{"compound": "Ta2IrAl5", "space_group": "C2/m", "system": "+3.6% uniaxial strain along [010], other dimensions held", "method": "hybrid DFT (HSE06)", "theoretical energy band gap [eV]": 0.00}
{"compound": "SnSb6Te10", "space_group": "R-3m", "method": "HSE06+D3(BJ)", "theoretical smallest valence-to-conduction band gap at the same k-point [eV]": 0.423}